Calculations on polar Pca2₁ HfO2 containing Ni on 3.12% of cation sites together with compensating O-site vacancies on 1.56% of O sites (stress-free, one Hf31NiO63 SQS, monodomain, 1 = long axis, 3 = polarization direction with fluorite as the nonpolar reference) with HSE06 (remark: not checked against measurements) yield a piezoelectric coefficient d33 of -1.4 pm/V, a piezoelectric coefficient d31 of -3.8 pm/V, a piezoelectric coefficient d32 of -1.6 pm/V, a piezoelectric coefficient d15 of -3.6 pm/V, a piezoelectric coefficient d24 of 5.5 pm/V and an effective thin-film piezoelectric constant d33,f, clamped in plane, along c of -2.91 pm/V. Calculations on the reaction Ge-O + H2O → Ge-OH + H-O of one molecule with one Ge-O bond in GeO2 glass (for one representative 1.75 Å Ge–O bond, attacked Ge coordinated by 4 O, leaving O by 2 Ge, Ge–O–Ge angle 132°) with r²SCAN on r²SCAN+rVV10 geometries (remark: the same calculation in r2SCAN+rVV10 missed its lab check on reaction energies; a learned potential made the glass; the attacked bond doesn't fully break) yield a net reaction energy E_rxn (reference: molecule in vacuum and empty glass matrix, negative values favorable) of 0.29 eV. With LDA, we obtain for Mg-doped rutile TiO2 with 1 Mg replacing Ti and 1 O vacancy per 8 formula units (single-domain epitaxial (001) film at 0 K, biaxial strain of -2%, fixed cell, most stable of the arrangements tested, Cm phase, ideal rutile frame with a ≤ b) (remark: the same calculation in r2SCAN+rVV10 missed its lab check; the cell is polar, so this may be a frozen ferroelectric's response; r2SCAN+rVV10 missed a lab check of how strain shifts anatase's soft mode; undoped rutile TiO2 comes out much too soft) an induced OOP polarization at 1 MV/cm (dielectrically softer sense) of 6.51 μC cm⁻² and a stored energy density U (E = 1 MV/cm, out of plane, softer polarity) of 3.21 J/cm³. With r²SCAN on HSE06 geometries, we obtain for Hf on In's site next to a vacancy of In in InGaZnO4 (P2/m) (Ga and Zn ordered in rows, charge -1, spin 1/2, on the In site with 6 O at a mean 2.19 Å and the In site with 6 O at a mean 2.19 Å, about C1 symmetry, nucleus: Ga with 5 O at 1.87 to 2.17 Å, 4.8 Å from the atom with the most spin) (remark: the isotropic part lacks core polarization; in a test radical the isotropic part was over 25% off the all-electron value) a gallium-69 contact hyperfine constant of -7.75 MHz and a ⁶⁹Ga anisotropic hyperfine parameter b (A∥ = a + 2b) of 0.31 MHz. With LDA on r²SCAN+rVV10 geometries, we obtain for the 5-cation-layer rutile (P42/mnm) SnO2(100) slab in vacuum (no adsorbates) (remark: not checked against measurements) a surface energy (mean of both faces) of 1.53 J m-2, an E − E_bulk(rutile, P42/mnm) of 582.1 meV per cation and a vacuum-level difference ΔE_vac between the two sides (absolute value) of 0.00 eV. With LAK + Boltzmann transport with a constant mean free path, we obtain for CaIr3Si7 (R-3c) (r2SCAN structure) (remark: not checked against measurements) a transverse ordinary magnetoresistance Δρ/ρ_0 (three-axis mean, B × mean free path = 100 T·nm) of 2.2 %, a transverse ordinary magnetoresistance Δρ/ρ_0 (three-axis mean, B × mean free path = 1000 T·nm) of 48 %, an orbital Δρ_∥/ρ_0 averaged over three axes at Bℓ = 100 T·nm of 1.0 % and an orbital Δρ_∥/ρ_0 averaged over three axes at Bℓ = 1000 T·nm of 21 %. With LC-ωPBE-D3(BJ)/SMD//B3LYP-D4, we obtain for the aqueous-phase reaction between Br2 and InCl2(NH2)(H2O) forming NH2Br and InBrCl2(H2O) (1 molar in pure water, molecules treated as undissociated, explicit solvent omitted) (remark: checked against only a few measurements) a free-energy change ΔG from reactants to products at 25 °C of -0.3 kJ mol⁻¹. Calculations on [Ni(C2H3O2)(OH)(H2O)4] in water (octahedral, triplet, ligand bound by 1 carboxyl O; ligand, in any protonation state: acetate) with B3LYP-D4/C-PCM with 12 explicit outer waters yield a mean Ni–O_carboxyl distance of 2.131 Å, an average nickel–hydroxide bond distance of 2.038 Å, a mean bond length ⟨Ni–O_w⟩ of 2.114 Å, a total number of HBs donated to the outer solvating waters of 6 and a number of hydrogen bonds accepted from outer-sphere water molecules of 5. With HSE06 on r²SCAN geometries, we obtain for a Zn atom (bonded to 4 O; to 5 O without the defect; 2.21 Å from the defect) at an O vacancy (charge 0; the missing O was bonded to 2 Ga and 2 Zn; nearest metals Zn at 1.6 Å, Ga at 1.6 Å, Zn at 2.2 Å, Ga at 2.3 Å and Ga at 3.2 Å) in amorphous Ga-Zn oxide (Ga:Zn = 5:1) (remark: such values missed their lab check; a learned potential made the glass) a ⁶⁷Zn quadrupolar coupling constant C_Q of 13.9 MHz. With RPBE, we obtain for a 3-atom Ni cluster on Ta(110) (lowest form found, unreacted with the surface) (remark: the same calculation in r2SCAN+rVV10 missed its lab check) an energy per atom to break the cluster up completely into isolated adatoms on the surface of 0.03 eV, a reaction energy for cluster(N) → cluster(N−1) + isolated adatom, all adsorbed of 0.08 eV, an E_f/atom, referenced to the bulk metal of -0.44 eV and an average binding energy per atom of the supported cluster, free-atom reference (positive = bound) of 4.57 eV. With RPBE, we obtain for Cu5 cluster adsorbed on clean RuAl(110) (lowest-lying isomer found, unreacted with the support) (remark: the same calculation in r2SCAN+rVV10 missed its lab check) an energy per atom to break the cluster up completely into isolated adatoms on the surface of 0.24 eV, a reaction energy for cluster(N) → cluster(N−1) + isolated adatom, all adsorbed of 0.40 eV, an E_f/atom, referenced to the bulk metal of 0.12 eV, an average binding energy per atom of the supported cluster, free-atom reference (positive = bound) of 2.92 eV and a fragmentation energy, N → 3 + 2 atoms, both fragments adsorbed of 0.53 eV. Calculations on the strontium–tantalum neutral-atom pair in isolation (state: lowest found, energy reference: free atoms) with scalar-relativistic LDA (remark: not checked against measurements) yield an E_int at R = 0.8 Å of 570.5 eV, an E_int at R = 0.9 Å of 352.4 eV and an E_int at R = 1 Å of 221.3 eV. With ωB97M-V//ωB97X-D3(BJ), we obtain for the gas-phase dissociation Si(vinyl)F3⁻ → Si(vinyl)F2⁻ + F (remark: not checked against measurements; the ion is at best metastable; a dipole-bound anion wouldn't show in this basis) a dissociation energy D_0 of 5.04 eV. Calculations on the gas-phase dissociative ionization e⁻ + BH2(SMe) → BH(SMe) + H⁺ + 2 e⁻ with r²SCAN-D4//ωB97X-D3(BJ) (remark: not checked against measurements) yield a thermochemical onset at 0 K of 17.78 eV. Calculations on cubic rocksalt (B1) AlN with calcium and zirconium substituting 4.17% and 4.17% of the cations, respectively (stress-free, Al44Ca2Zr2N48 SQS supercell, one configuration) with r2SCAN (remark: the same calculation in r2SCAN+rVV10 missed its lab check) yield a total energy difference with respect to the wurtzite phase of 341.7 meV per formula unit. Calculations on the 180° domain wall on (010) in polar orthorhombic (Pca21) Hf0.875Ce0.125O2 (with the tetragonal pattern reversed and the polar layers in register, which is locally Pbca, one random arrangement of 168 sites) with r²SCAN+rVV10 yield an average length of the bonds formed by Hf within a ferroelectric domain of 2.149 Å, an average length of the bonds formed by Ce within a ferroelectric domain of 2.283 Å and an average hafnium bond length at the domain wall of 2.147 Å. Calculations on the point defect H_i in zinc blende GaP (#216) (charge 0, spin 1/2, about C3v symmetry, nucleus: Ga with 4 P at 2.37 to 2.63 Å, with the most spin) with HSE06 (remark: this charge is never the stable one; the isotropic part lacks core polarization) yield a gallium-69 contact hyperfine constant of 1413 MHz and a ⁶⁹Ga anisotropic hyperfine parameter b (A∥ = a + 2b) of 66.0 MHz. Calculations on the vanadium–indium neutral-atom pair in isolation (spin treatment: unrestricted, state: lowest found) with scalar-relativistic r²SCAN yield a number of excess majority-spin electrons at a distance of 0.25 Å of 2, a number of excess majority-spin electrons at a distance of 0.3 Å of 2, a number of excess majority-spin electrons at a distance of 0.35 Å of 2, a number of excess majority-spin electrons at a distance of 0.4 Å of 2, a number of excess majority-spin electrons at a distance of 0.45 Å of 2 and a number of excess majority-spin electrons at a distance of 0.5 Å of 4. Calculations on one Ar atom in phosphosilicate glass (PSG) with P:Si = 1:8 (Si32P4O74 model) (TS geometry, bottleneck site of one supercell, within a ring formed by 8 Si, 2 P and 10 O atoms, centred 2.11 Å from the closest atom of the undistorted network, shortest contact Ar···O = 2.81 Å) with r²SCAN+rVV10 (remark: the glass is a bond-switching model) yield a Bader charge on Ar of 0.00 e, a displacement of the most displaced atom of the amorphous host of 1.10 Å and a strain energy stored in the glass of 0.71 eV. With PBE0-D3(BJ)//ωB97X-D3(BJ), we obtain for the gas-phase dissociative ionization e⁻ + n-C3F7I → CF3CF2CFI + F⁺ + 2 e⁻ (parent molecule: heptafluoro-1-iodopropane) a thermochemical onset at 0 K of 22.07 eV. Calculations on the gas-phase protolysis Cu(iPr-amd) + N2H4 → Cu(NH2NH) + HiPr-amd (HiPr-amd: N,N'-diisopropylacetamidine, iPr-amd: N,N'-diisopropylacetamidinate) with ωB97X-D3(BJ) yield a Cu-N distance (new bond, first product) of 1.84 Å, a Mayer bond order of the new Cu-N bond in the first product of 1.08, a charge on Cu in the first product from Hirshfeld population analysis of 0.32 e, a newly formed H–N bond distance in product 2 of 1.01 Å and a Mayer bond order of the new H-N bond in the second product of 0.98. With PBE0-D3(BJ)/SMD//B3LYP-D4, we obtain for hydrolytic cleavage of the silicon–oxygen bond of the SiO2 model compound Si(OH)2F-OSiH3 by H3O⁺ in aqueous acid (6 added explicit waters, c(etchant) = 1 mol/L, along the associative path) (remark: this method missed its lab check; probably too high, as the hydronium must stay beside the bond) a free energy of the product complex with respect to the isolated reactants at 25 °C of 30.6 kJ mol⁻¹. With ωB97M-V without VV10//ωB97X-D3(BJ), we obtain for gaseous Mo(OMe)4 (name: tetramethoxomolybdenum) (remark: not checked against measurements; a ground state's spin is unsure) a mean static electronic polarizability ⟨α⟩ of 18.0 Å3. Calculations on an isolated pair of neutral Fe and Ru atoms (lowest electronic state found) with scalar-relativistic r²SCAN yield an energy of the HOMO with the atoms 1.2 Å apart of -3.28 eV, an energy of the HOMO with the atoms 1.3 Å apart of -3.18 eV, an energy of the HOMO with the atoms 1.4 Å apart of -3.16 eV, an energy of the HOMO with the atoms 1.5 Å apart of -3.38 eV, an energy of the HOMO with the atoms 1.6 Å apart of -4.08 eV and an energy of the HOMO with the atoms 1.8 Å apart of -4.54 eV. Calculations on As on Al's site in wurtzite AlN (P63mc) (charge +1, spin 1/2, about Cs symmetry, nucleus: Al with 4 N at 1.87 to 1.89 Å, 1.88 Å from the atom with the most spin, mean of 2 alike) with DD-PBE0 on HSE06 geometries (remark: this charge is never the stable one) yield an aluminum-27 nuclear quadrupole coupling eQV_zz/h of -2.88 MHz and a net spin within the atom's Voronoi cell of 0.005 electrons. Calculations on the reaction Ru(Me-amd)(CO)* → Ru(Me-amd)* + CO* on Ru(10-11) (Me-amd: N,N'-dimethylacetamidinate) with harmonic transition-state theory on r²SCAN+rVV10//rev-vdW-DF2 (remark: the same calculation in rev-vdW-DF2 missed its lab check on barriers; close to its periodic image, so may depend on the cell's size) yield a log10 of the forward rate constant in s⁻¹ at 200 °C of 7.3, a log10 of the forward rate constant in s⁻¹ at 300 °C of 8.3 and a log10 of the forward rate constant in s⁻¹ at 400 °C of 9.1. With transition-state theory on HSE06-D3(BJ)//r²SCAN+rVV10, we obtain for the etch step (*Si)2(*SiH)GeF + HF(g) → (*Si)2GeF2 + *SiH2 (HF breaking the Ge-Si dimer bond) on Si0.5Ge0.5(100)-(2×1) with one H per dimer atom (site with one Ge atom initially bonded to one F (1.76 Å) and three Si (2.40, 2.41, 2.45 Å), 1.22 nm² surface cell) (remark: r2SCAN+rVV10 missed its lab check on barriers; one random arrangement of the alloy) a log10(rate/s⁻¹) per free site, from the gas at 1 Torr and 25 °C of -16.8, a log10(rate/s⁻¹) per free site, from the gas at 1 Torr and 250 °C of -8.2, a log10(rate/s⁻¹) per free site, from the gas at 1 Torr and 600 °C of -3.6, a base-10 logarithm of the forward rate constant in s⁻¹ at 25 °C, with the adsorbed state as the initial state of -13.2, a base-10 logarithm of the forward rate constant in s⁻¹ at 250 °C, with the adsorbed state as the initial state of -2.1 and a base-10 logarithm of the forward rate constant in s⁻¹ at 600 °C, with the adsorbed state as the initial state of 3.8. With r²SCAN+rVV10, we obtain for the etch step (*N)HfF3 + H2O(g) → *NH + HfF3(OH)(g) (H2O breaking the last Hf-N back bond; once the site has reacted with 2 HF; Hf in place of the reacting Si atom; the site also has a dative bond to *NH2) on β-phase Si3N4 (0001) surface functionalized with NH2 at 6.0 groups/nm² and NH at 6.0 groups/nm² (simulation box with 1.50 nm² in-plane area) a shift in the out-of-plane dipole per cell relative to the pre-step surface (positive toward vacuum, after reaction and loss of any volatile product) of 0.69 e Å. Calculations on the reaction Mo(N(CH3)2)2(NH)* → Mo(N(CH3)2)2* + NH* on Mo/N-terminated β-Mo2N(001) with optB88-vdW//rev-vdW-DF2 (remark: this method puts whole depositions too far uphill) yield a reaction energy with each species adsorbed separately of -0.24 eV. With transition-state theory on r²SCAN+rVV10, we obtain for the reaction MoO2Cl2 → MoO2Cl* + Cl* at a full inhibitor layer of bis(dimethylamino)dimethylsilane (bound by SiMe2(NMe2)2 → SiC4H12N* + C2H6N*; 1.1 per nm²), less one molecule per cell, on clean TiN(100) (1.78 nm² surface unit cell, gas-phase pressure of 10 Pa) (remark: not checked against measurements; its electronic state is in doubt; the product can fall back, so it assumes a further step that takes 1 s; with estimated vibrations) a log₁₀ of the net reaction rate per surface site (s⁻¹) at 250 °C, side reactions ignored of -5.2, a log₁₀ of the net reaction rate per surface site (s⁻¹) at 400 °C, side reactions ignored of -3.8 and a log₁₀ of the net reaction rate per surface site (s⁻¹) at 550 °C, side reactions ignored of -2.9. With r²SCAN with half a core hole, we obtain for an O atom (neighbours Ga at 1.86 Å (which has 4 O), Zn at 2.09 Å (4 O), In at 2.13 Å (5 O), In at 2.39 Å (6 O)) in non-crystalline In–Ga–Zn oxide with [In]:[Ga]:[Zn] = 1:3:2 (non-defective cell, melt-quench realization 2, spectrum broadened by 1 eV, photon energies calibrated using the experimental ZnO peak) (remark: not checked against measurements; a learned potential made the glass) an O K-edge XAS peak cross-section (1st of 2 peaks) of 0.94 Mb and an O K-edge absorption cross section at the 2nd of 2 peaks of 1.21 Mb. With r²SCAN+rVV10, we obtain for wurtzite-structure Zn0.67Mg0.33O with 4.17% of its cation sites occupied by Sr (stress-free, Zn30Mg16Sr2O48 SQS supercell, one configuration) (remark: not checked against measurements) a kt2 (electromechanical coupling) of 14.6 %.